Simulation summary

Ta6WMo5 [No. 12], substitutional Hf on the Mo site (site 3 of 3), 1 out of 10 | DFT-HSE06 | average DOS within approximately ±0.4 eV of the Fermi level 0.648 states/eV per atom
TaNbAs4 [P1] | DFT-r2SCAN | lattice constant a 3.419 Å | b 4.986 Å | c 7.053 Å | volumetric mass density 8.752 g/cm³ | mean nearest-neighbor separation 2.605 Å | average distance from As to its 6 nearest neighbors 2.732 Å
BaRuRhP2 [No. 119] | PET-MAD-S 1.6 (machine-learned potential) (remark: without LO-TO splitting) | highest phonon wavenumber at q = 0 (without LO–TO splitting) 373 cm⁻¹
PtPd5 [C2/m], (010) surface, 16.5 Å film | DFT-HSE06 | average DOS within approximately ±0.2 eV of the Fermi level 1.304 states/eV per atom